Simulation summary

## TiAuAl (I4mm)
r²SCAN-L results
density of states within about 0.2 eV of the Fermi level: 0.531 states/eV per atom
mean Fermi velocity: 4.096 10⁵ m/s

## TlGaSe2 (#140)
r²SCAN+rVV10 results
elastic constant C44: 13.39 GPa
Poisson's ratio (Hill average): 0.299
longitudinal speed of sound in a polycrystal: 2.853 km/s
transverse speed of sound in a polycrystal: 1.527 km/s
elastic Debye temperature: 171.6 K

## Pt2S2SeTe (#8)
r2SCAN results
remark: doubtful: the average over energy may be far from the value at the Fermi level itself, and can even change the other way
density of states within about 0.4 eV of the Fermi level: 0.174 states/eV per atom

## In6AlN7 (#160), Ge replacing N (site 5 of 7), Ge doping level: 3.57%
r2SCAN results
lattice constant a: 3.484 Å
lattice constant c: 60.71 Å
mean distance from the doped site to its 4 nearest neighbours: 2.469 Å
change in volume per atom: 2.301 %